First-principles data

AM05 gives ordered Sr₀.₂₅Ba₀.₇₅S (R3̄m, #166) a mean electron mass of 0.44 electron masses.

LDA gives ordered Cs₀.₅Rb₀.₅VAs₂ (F4̄3m, #216) a density of states within about 0.2 eV of the Fermi level of 0.596 states/eV per atom.